Computed values

DFT-r2SCAN run on Cs2BaSrTe2F2 in P4mm, No. 99 (remark: doubtful: the cell and its end members may not have kept one structure) finished: energy of mixing from CsBaTeF and CsSrTeF in the P4/nmm structure = 4.898 meV/atom